DFT results

At the r2SCAN level, rhombohedral LaMg2Ni9 (R-3m, no. 166) shows a net magnetic moment μ of 0.27 μ_B/atom. At the vdW-DF3-opt2 level, rhombohedral As2GeTe4 (R-3m, no. 166) shows a calculated density of 6.28 g/cc and an E_compound − E_competing phases of 5 meV per atom. When it is measured, the density is 6.26 g/cm³ (trigonal, X-ray density). According to r2SCAN, tetragonal IrOsSi2U (P4/nmm, no. 129) has a calculated density of 13.39 g/cc, an E_compound − E_competing phases of 62 meV per atom, a cohesion energy of 6.80 eV per atom and a N(EF) of 0.68 per eV per atom. According to PBE, orthorhombic ClNaO4 (C222_1, no. 20) has a calculated density of 2.20 g/cc and a cohesion energy of 3.04 eV per atom. In the lab, ClNaO4 (Cmcm) shows a cohesive energy of 2.818 eV per atom. In the lab, ClNaO4 (orthorhombic, Cmcm) shows a density of 2.52 g/cm³. At the evGW0 from r²SCAN level, orthorhombic B2Be2O5 (Pna2_1, no. 33) shows a minimum vertical QP gap in eigenvalue-only self-consistent GW with fixed W (evGW0) of 12.23 eV. According to r2SCAN, CdIn2O4 (P4122) (no spin) has a ΔEf of -1.63 eV per atom. At the HSE06 level, orthorhombic CuLi5S3 (Imm2, no. 44) shows a computed smallest valence-to-conduction band separation at the same k-point of 3.52 eV. At the HSE06 level, rhombohedral As4Be4CdMg (R3m, no. 160) shows a ΔEf of -0.26 eV per atom.